Simulation summary

Compound, Symmetry, Case, Method, Remark, Result
tetragonal Fr2PdF5, "P4/mmm, #123", -1% equibiaxial strain in (001), r²SCAN, -, strain normal to the (001) plane 0.347 %
cubic Na2LaRuO6, "Fm-3m, #225", -, MACE-MPA-0 (machine-learned potential), without LO-TO splitting, top optical phonon 756 cm-1
tetragonal CuGa2PSe2, "I-4m2, #119", -, GGA-PBEsol, -, volume 21.0 Å³/atom
PbAs2S4, R-3m, -, RPA@r2SCAN, -, energy of formation -0.25 eV/atom
Rb2LiNiF6, Fm-3m, spins alternating (111) planes, r2SCAN-L, -, net moment 0.00 μB/atom
tetragonal Fe2PtNiN, "P4/mmm, #123", -, r²SCAN, without LO-TO splitting, top optical phonon 628 cm-1
orthorhombic BaYLiTe3, "Cmcm, #63", -, PET-OMAD-S (machine-learned potential), -, volume 31.0 Å³/atom
tetragonal TiIrRhAl, "I-4m2, #119", -, RPA@r2SCAN, -, energy of formation -1.02 eV/atom
rhombohedral Zr2Co3Ni, "R-3m, #166", -0.75% equibiaxial strain in (10-10), r2SCAN+SOC, -, density of states within about 0.2 eV of the Fermi level 1.202 states/eV per atom
orthorhombic ordered Mg0.25Cd0.25Hg0.5Te, "Pmm2, #25", -, SCAN+rVV10, -, mean electron mass 0.04 m_e
tetragonal CuCd2AlTe4, "I-42m, #121", -, HSE, -, density 5.470 g/cm³; mean distance to the nearest neighbour 2.687 Å; lattice constant a 6.294 Å; lattice constant c 12.66 Å; mean distance from the Al site to its 4 nearest neighbours 2.641 Å
monoclinic C2H3AuClN, "P21/m, #11", 0.5 GPa, rev-vdW-DF2, -, calculated band gap 3.22 eV
orthorhombic TaPtSi, "Cmcm, #63", -, r²SCAN, -, bulk modulus 242 GPa
epsilon-tricobalt nitride, -, -0.8% equibiaxial strain in (10-10), SevenNet-l3i5 (machine-learned potential), -, "energy relative to the unstrained cell 0.634 meV/atom; mean in-plane stress, positive in tension -1.263 GPa"
orthorhombic Pt5Al6, "Immm, #71", -, HSE, -, density of states within about 0.4 eV of the Fermi level 0.263 states/eV per atom
orthorhombic ScPt2Ga, "Cmcm, #63", -, GGA-PBEsol, -, lattice constant a 3.418 Å; lattice constant b 10.56 Å; lattice constant c 7.199 Å; density 12.91 g/cm³; mean distance to the nearest neighbour 2.609 Å